crystal	symmetry	functional	volume per atom [Å^3/atom]
RuIrNi$_{3}$Al$_{5}$	P1	r2SCAN	13.5
Zr$_{3}$Pt$_{2}$NiGe$_{3}$	P3m1	r2SCAN-L	18.9